DFT results

[HSE06+D3(BJ)] monoclinic C₂₂H₁₄N₂ (P2₁/c), at 1.5 GPa: calculated minimum direct band gap = 2.765 eV
[DFT-PBEsol] tetragonal Ag₂Pd₅Sb (I4/mmm) (remark: without LO-TO splitting): highest Γ-point phonon frequency = 210 1/cm
[EAM (force field)] cubic W₃Ta₅ (Im3̄m) (remark: without LO-TO splitting): highest Γ-point phonon frequency = 194 1/cm
[HSE06+BSE] rhombohedral NaBrF₆ (R3̄m): binding energy of the lowest Q = 0 exciton = 2.632 eV, EX (lowest bright state) = 2.389 eV
[DFT-r2SCAN] AuCu5 (Pmmn), +1.5% uniaxial strain along [001]: average volume per atom = 13 Å³ per atom
[DFT-HSE06] hexagonal SrRbSb (P6₃/mmc): calculated E_gap = 1.1 eV
[DFT-HSE06] rhombohedral Al₄As₃Sb (R3m), -2% uniaxial strain along [0001]: average electron effective mass = 0.32 m_e
[DFT-HSE06] hexagonal CdNiCe (P6̄2m): E_form = -0.3 eV atom⁻¹
[DFT-r2SCAN] Zr2TaGe6 (C222): DOS within ~0.2 eV of EF = 0.289 states/eV per atom
[DFT-r2SCAN] YSc2In2N5 (R3m): unit cell dimension a = 3.310 Å, length of lattice vector c = 39.74 Å, density ρ = 6.320 g cm⁻³, average nearest-neighbor distance = 2.305 Å, smallest first-neighbour distance of scandium = 2.268 Å, largest Sc–ligand distance in the first coordination shell = 2.314 Å
[DFT-PBEsol] tetragonal AlAg₇ (I4/mmm): average volume per atom = 16 Å³ per atom
[DFT-r2SCAN] tetragonal BiTi₂ (I4/mmm): DOS within ~0.2 eV of EF = 1.045 states/eV per atom
[DFT-PBEsol] tetragonal Ag₄Mg₂Sr (I4/mmm), +3% uniaxial strain along [110]: average volume per atom = 21 Å³ per atom
[WC] NiCu (C2): DOS within ~0.2 eV of EF = 1.112 states/eV per atom, largest atomic spin magnetic moment = 0.241 μB
[MACE-MPA-0 (machine-learned potential)] tetragonal Ni₄Pt₄RuFe (P4mm), +1.5% biaxial strain in the (110) plane: E_strained − E_unstrained = 5.025 meV/atom, avg. in-plane stress (+ = tension) = 3.890 GPa
[MACE-MPA-0 (machine-learned potential)] CrRh (R-3m) (remark: not the ground state): minimum optical phonon frequency ω_min at the Γ point (imaginary modes negative) = 93.89 1/cm